At the HSE06 hybrid DFT level, an interstitial nitrogen atom complexed with a substitutional niobium impurity at the hafnium site in monoclinic hafnium dioxide (space group P21/c, no. 14) (remark: Nb_Hf–N_i(-2) can rearrange into a lower defect; Nb_Hf–N_i can rearrange into a lower defect) shows a M_tot (q = -2) of 0 μ_B.
According to r2SCAN meta-GGA, the Ag3Sn (101) surface (space group Imm2, no. 44) (terminated by 2 Ag over AgSn) has a work function Φ of 4.31 eV.
At the RPA+ on HSE06's orbitals level, diffusion of silicon-site aluminum via silicon vacancies in Si (silicon) (neutral, unpaired electrons: 1) (remark: HSE06's gap at that k-point is only 0.41 eV in one structure, and the RPA is unsure at small gaps; The program warned of gap_may_close and lost_moment; this method missed its lab check) shows a three-dimensional diffusion barrier of 1.65 eV.
According to HSE06 hybrid DFT, the Cd2SnAs4 (101) surface (space group Pnma, no. 62) (terminated by Cd2As over As, from the bulk band edges) has an IP of 4.66 eV.
According to HSE06 hybrid DFT, the MnTaO4 (010) surface (space group P2/c, no. 13) (terminated by 2 O over Mn, from the bulk band edges) has an EA of 4.80 eV.
According to r2SCAN meta-GGA, the (111) surface of rock-salt ScAs (space group Fm-3m) (ending in half a plane of As over Sc) has an E_surf of 1.88 J m-2.
According to r2SCAN meta-GGA, the InCr2Se4 (311) surface (space group Fd-3m, no. 227) (terminated by Se over Se, In, 2 Cr (out of 3 Cr) and In) has a work function Φ of 4.65 eV.
According to CCSD(T) embedded in RPA+, As_i diffusion in ordered crystalline IGZO (+3 charge state) (remark: this method missed its lab check) has a migration energy Em parallel to [0 1 0] of 1.49 eV.